Computed values

According to PBEsol, ordered Zr₀.₅Ti₀.₅Si₂(0 1 0) surface (space group Amm2) (film 9.0 angstroms in thickness) has a surface energy per unit area of 2.14 J m⁻². According to PBEsol, the (100) surface of SiO2 (space group I41/amd) (5.3 Å film) has a surface energy per unit area of 1.39 J m⁻². Measurements on SiO2 (phase not stated) find a mean surface energy of 0.307 J/m² (silica). According to PET-OMat-S (machine-learned potential), Ga₃P₂As(0 1 0) surface (space group Imm2) (film 17.8 angstroms in thickness) has a surface energy per unit area of 0.73 J m⁻². According to vdW-DF-cx, ordered Sc₀.₅In₀.₅N(1 1 0) surface (space group P4/mmm) (film 11.4 angstroms in thickness) (remark: doubtful: it includes the strain energy of another functional's geometry) has a surface energy per unit area of 1.22 J m⁻². According to r2SCAN, the (0001) surface of hcp Cd (space group P63/mmc) (10.6 Å film) (remark: doubtful: it includes the strain energy of another functional's geometry) has a surface energy per unit area of 0.25 J m⁻². In the lab, Cd (phase not stated) shows a mean surface energy of 0.675 J/m² (563 to 573 K). At the PET-OMat-S (machine-learned potential) level, the (100) surface of Pt2GeSi (space group Pmn21) (7.3 Å film) shows a surface energy per unit area of 1.18 J m⁻². According to rigid-ion Morse (force field), ordered Sn₀.₅Ge₀.₅O₂(1 0 0) surface (space group Cmmm) (film 9.7 angstroms in thickness) has a surface energy per unit area of 2.15 J m⁻². According to PET-MAD-S 1.6 (machine-learned potential), the (010) surface of PdNiSi2 (space group Pmc21) (17.5 Å film) has a surface energy per unit area of 1.86 J m⁻². At the MACE-MPA-0 (machine-learned potential) level, Ni₂H(112̄0) surface (space group R3̄m) (film 5.1 angstroms in thickness) shows a surface energy per unit area of 2.64 J m⁻². According to PBE, cubic cobalt monogermanide(0 0 1) surface (film 9.1 angstroms in thickness) (remark: doubtful: it includes the strain energy of another functional's geometry) has a surface energy per unit area of 1.31 J m⁻². According to rSCAN, the (100) surface of In2AlSb3 (space group I-4m2) (6.8 Å film) (remark: doubtful: it includes the strain energy of another functional's geometry) has a surface energy per unit area of 0.52 J m⁻². According to PBEsol+D3(BJ), the (100) surface of Cu3Al (space group Pmmn) (6.4 Å film) (remark: doubtful: it includes the strain energy of another functional's geometry) has a surface energy per unit area of 2.48 J m⁻².